Q: What does mBJ give for CdAs2 (I4122) (+1.6% uniaxial strain along [001], other dimensions held)?
A: The theoretical E<sub>gap</sub> is 0.8 eV.
Measurements on unstrained CdAs2 (I4122) find a band gap of 1.0 eV (298 K).

Q: What does DFT (PBEsol) give for ScInAl2N4 (Cm)?
A: The theoretical lowest direct band-gap energy E<sub>dir</sub> is 2.134 eV.

Task: estimate the DFT (PBEsol) result for Au<sub>6</sub>BSn<sub>2</sub> (Fm-3m) (remark: without LO-TO splitting).
Answer: highest-frequency Γ mode without LO–TO splitting 432 cm^-1

Task: estimate the hybrid DFT (HSE06) result for L12 Pd<sub>3</sub>Fe.
Answer: atomic volume 14 Å³/atom

Task: estimate the DFT (r2SCAN) result for BaSrTiNbO6 (F-43m).
Answer: electron-phonon mass enhancement parameter λ 0.191 and electron mean free path at 300 K 13.02 nm

Task: estimate the DFT (PBEsol) result for ZnAg<sub>2</sub>Cl<sub>4</sub> (I-42m).
Answer: elastic tensor component C<sub>13</sub> 12.79 GPa, elastic tensor component C<sub>33</sub> 17.29 GPa, elastic tensor component C<sub>44</sub> 5.88 GPa, Voigt-Reuss-Hill Poisson ratio ν<sub>VRH</sub> 0.383, longitudinal sound speed in the polycrystalline material 2.126 km s⁻¹ and v<sub>t</sub> (polycrystal) 0.927 km s⁻¹

Q: What does DFT (PBEsol) give for V<sub>2</sub>ZrBaO<sub>8</sub> (P-3m1) (remark: doubtful)?
A: The hole effective mass (harmonic mean over directions) is 2.089 m0.

Task: estimate the PET-OMat-S (machine-learned potential) result for ZrTiPd (I4mm).
Answer: lowest Γ-point phonon frequency excluding acoustic modes (imaginary reported as negative) 122.2 cm^-1